Computed values

[TASK on r2SCAN geometries] rhombohedral (R3m) InGaZnO₄ in which 6.25% of the Zn is replaced by Sc ([Sc] = 7.7×10²⁰ cm⁻³), host crystal with unmixed Ga and Zn layers at its undoped r2SCAN lattice constants, regularly spaced neutral dopants, without spin-orbit effects (remark: not checked against measurements): number of free electrons per dopant = 1
[DFT-r2SCAN] TiO2 (I41/amd), anatase structure, in shear on (001) along [010], other stresses relaxed: true shear stress (at 1.4% shear strain) = 0.71 GPa, true shear stress (at 3.5% shear strain) = 1.78 GPa, true shear stress (at 7% shear strain) = 3.42 GPa, true shear stress (at 10.5% shear strain) = 4.72 GPa, true shear stress (at 14% shear strain) = 5.40 GPa, true shear stress (at 17.5% shear strain) = 5.73 GPa